## Mo2N (space group I41/amd), free-standing 0.48 nm diameter [110] nanowire, 9 atoms per repeat, as Mo6N3
DFT-r2SCAN results
remark: partly reconstructed from the ideal cut; magnetic here, unlike the bulk, perhaps spuriously
average bond length change upon relaxation from the ideal cut: -0.6 %
max. NW cross-sectional width (nucleus to nucleus): 3.3 Å

## In2O3 (Ia-3) with I on 4.17% of the O sites (1.9×10²¹ cm⁻³), periodic array of neutral dopants, at the undoped r2SCAN lattice, no spin-orbit coupling
DFT-r2SCAN results
remark: not checked against measurements
number of conduction electrons per impurity atom: 1

## a-GaZnO (Ga:Zn = 2:1), Ga atom (bonded to 4 O; 3.76 Å from the defect) at an O vacancy (charge 0; the missing O was bonded to 2 Ga and 1 Zn; nearest metals Ga at 1.2 Å, Ga at 1.5 Å, Zn at 2.7 Å, Ga at 3.5 Å and Zn at 3.6 Å)
HSE06 on r2SCAN geometries results
remark: such values missed their lab check; a learned potential made the glass; includes a lasting rearrangement of the glass
⁷¹Ga C_Q: 10.5 MHz

## a-InZnO (In:Zn = 1:2), O atom (neighbours In at 2.05 Å (which has 4 O), In at 2.20 Å (6 O), In at 2.45 Å (6 O), In at 2.49 Å (6 O); 2.19 Å from the defect) at an O vacancy (charge +2; the missing O was bonded to 2 In and 2 Zn; nearest metals In at 2.2 Å, Zn at 2.2 Å, In at 2.3 Å, Zn at 2.8 Å and Zn at 3.4 Å)
HSE06 on r2SCAN geometries results
remark: such values missed their lab check; a learned potential made the glass
electric quadrupole coupling constant C_Q of the O-17 nucleus: 4.97 MHz
quadrupolar asymmetry: 0.46

## hydrogen interstitial (H_i) in a-In-Sn-Zn-O with In:Sn:Zn = 4:1:1, mean over samples, Fermi level at the conduction band minimum, against ½H2
HSE06 (relaxed in HSE06) results
remark: a learned potential made the glass; the activation energy is too high, to judge by measurements on In-Ga-Zn oxides
formation energy of the most stable site plus percolation barrier for migration, charge +1: -0.20 eV

## bare In0.5Ga0.5As(110), F atom (bonded to Ga and In of the surface) of reacted ClF3 (split into Cl (on As and In), F (on Ga), F (on In) and F (on Ga and In)), coverage 0.69 per nm²
HSE06 ΔSCF on r2SCAN+rVV10 geometries results
remark: not checked against measurements; the alloy is an ordered stand-in; other products may be lower
F 1s core-level shift vs. the mean of the 3 F atoms bonded to Cl in gas-phase ClF3: -4.29 eV

## AlN(10-10), with one NH2 on each top Al and one H on each top N, band of the antisymmetric N-H stretch of weakly hydrogen-bonded NH2 bonded to Al (4 modes per cell) at the reacting site after the step N-H* + MoO2Cl2 → N-MoO2Cl* + HCl, 0.9 nm² cell
r2SCAN+rVV10 results
remark: the product may have lower forms
hydrogen-bond length from H to Cl or N or O: 2.490 Å

## ordered Hf0.5Zr0.5O2 (space group Pc), Hf-site Si adjacent to a vacant Hf site, polar orthorhombic phase, Hf and Zr in alternate (001) planes, charge -4, C1 symmetry, local vibrational mode: the 2nd highest of 3, mainly a stretch of O-Si
HSE06 at r2SCAN's lattice results
remark: its lab check passed, but had no case like this
harmonic wavenumber ν̃: 882 cm^-1

## indium nitride, In-site vanadium, charge +2, no free-carrier scattering, averaged over directions
PBEsol (partly with r2SCAN force constants) + T-matrix and Boltzmann transport results
remark: the same calculation in r2SCAN missed its lab check on dopants that give free carriers; the defect's scattering is probably a little low; the change in the bonds probably reaches beyond the atoms calculated; from a small supercell, whose images affect the defect strongly; the host's gap nearly or wholly closes in this functional
threshold defect concentration (10% decrease in lattice thermal conductivity κ_lat, 300 K): 5e+18 per cm³
threshold defect concentration (50% decrease in lattice thermal conductivity κ_lat, 300 K): 9.8e+19 per cm³

## CH3OH on the Ru(0001) surface at a p-cymene precoverage of 0.6 molecules nm⁻², 1.59 nm² cell, cymene: p-cymene
rev-vdW-DF2 results
Bader charge on the adsorbate (net): 0.00 e
adsorption-induced work function shift Δφ: -0.31 eV
harmonic ν_max of the adsorbate: 3458 cm^-1

## copper (110) (clean starting surface, added sulfur coverage 11.2 nm⁻²), recoil ejection of S from the surface, kick along the outward normal to the S atom, which has 4 S-Cu bonds to the surface and is outermost, 0.72 nm² cell at 0 K, one trajectory after a recoil of 6.542 eV
r2SCAN molecular dynamics results
magnetic moment from the spin density inside the S's atomic spheres at a simulation time of 8.63 fs: 0.00 μB
magnetic moment from the spin density inside the S's atomic spheres at a simulation time of 18.4 fs: 0.00 μB
magnetic moment from the spin density inside the S's atomic spheres at a simulation time of 28.12 fs: 0.52 μB
magnetic moment from the spin density inside the S's atomic spheres at a simulation time of 42.51 fs: 0.74 μB
magnetic moment from the spin density inside the S's atomic spheres at a simulation time of 60.71 fs: 0.92 μB
magnetic moment from the spin density inside the S's atomic spheres at a simulation time of 79.16 fs: 1.01 μB

## niobium monocarbide (space group Fm-3m), diffusion of interstitial N, at the highest saddle for diffusion in three dimensions, N next to 4 C and 4 Nb
DFT-r2SCAN results
ħω of N (softer of two modes perpendicular to the path, fixed host): 81 meV
energy ħω of the higher of the two N modes transverse to the diffusion path (frozen lattice): 81 meV